Calculated properties

Calculations on an O atom (bonded to 1 In, 1 Ga and 1 Zn; 2.98 Å from the defect) at interstitial H (charge +1; as a hydroxyl; nearest metals Ga at 2.4 Å, In at 2.6 Å, Zn at 3.2 Å, Zn at 3.4 Å and Ga at 3.8 Å) in amorphous InGaZnO4 of low density (5.24 g/cm³) with r²SCAN (remark: such values missed their lab check; a learned potential made the glass; the structure isn't a minimum in HSE06) yield a ¹⁷O NMR quadrupolar coupling parameter C_Q of 6.01 MHz and an asymmetry η$_{Q}$ of the quadrupole coupling tensor of 0.34.